Simulation summary

formula; symmetry; system; theory; remark; result
Ba₂YO₃F (100); P4/nmm; 10.8 Å film; HSE12s; -; VBM depth below vacuum 4.6 eV
Hf₂AlB₆ (101̄0); P6/mmm; 4.6 Å film; r²SCAN; -; γ_surf 3.4 J m-2
Zr3NbC2N2; R-3m; W substituting for Nb, 1 in 4; HSE; -; DOS within ~0.4 eV of E_F 0.260 states/eV per atom
PbCl₃; Fm3̄m; -; GGA-PBEsol; doubtful: the gap is so narrow that the bands may be crossed or inverted; calculated band gap E_g 0.1 eV
Ga₂Al₄AsSb₅; P3m1; Pb dopant on an Al site (site 2 of 4), 1 in 16; PBEsol+D3(BJ); doubtful: the moment doesn't fit the electron count, so bands are partly filled on this k-mesh; calculated electronic gap between occupied and empty levels 0.000 eV
Au₂AgZn (110); P4/mmm; 8.3 Å film; HSE; doubtful; DOS within ~0.2 eV of E_F 0.251 states/eV per atom
Hf2Zr2VS10; C2/m; neutral Hf-on-Zr antisite, 30-atom cell, from the pure elements; r²SCAN+D3(BJ); doubtful: the cells may differ in a second way, such as a distortion that only some of them made, so their differences needn't come from the stated change; E_form 0.0 eV
Er₂RuAu₃Sn₂; P4̄m2; -; HSE; -; calculated band gap E_g 0.0 eV
FeCo₂Ga₄; I4/mmm; neutral Fe antisite on the Ga site, 28-atom cell; GGA-PBEsol; doubtful: two programs disagree under PBEsol; "DOS within ~0.4 eV of E_F 0.577 states/eV per atom; net μ_spin per cell 5.293 Bohr magnetons; largest local magnetic moment (spin contribution) 2.776 Bohr magnetons"
AgAlSe₂O₈; C2/m; S dopant on a Se site, 1 in 8; r²SCAN; -; energy of substitution -3.2 eV
Li2ZnSi; F-43m; (110) surface, 6.3 Å film; GGA-PBEsol; -; γ_surf 0.9 J m-2
InAl₄As₄Sb (112̄0); R3m; 4.1 Å film; SG4; doubtful: it includes the strain energy of another functional's geometry; γ_surf 0.5 J m-2